Calculated properties

Within hybrid DFT (HSE06), Y at a substitutional site in C (Fd-3m) (charge 0, spin 1/2, about Cs symmetry, nucleus: C with 4 C at 1.51 to 1.56 Å, 2.19 Å from the atom with the most spin, mean of 2 alike) is found to have an isotropic ¹³C hyperfine coupling a of 29.0 MHz, an axial ¹³C hyperfine coupling b (A∥ = a + 2b) of 2.96 MHz, a net spin on the atom (in its Voronoi cell) of 0.025 electrons, a net s spin on the atom (in its PAW sphere) of 0.004 electrons and a net p spin on the atom (in its PAW sphere) of 0.013 electrons.